DFT results

Calculations on NMe3 adsorbed on amorphous HfO2 with 6.7 OH per nm² (coverage 0.84 per nm², intact) with r2SCAN+rVV10 (remark: one small patch, and a learned potential made the glass) yield a shortest adsorbate–surface N–Hf distance of 2.56 Å and a largest-magnitude change in C-N bond length on adsorption (signed) of 0.025 Å.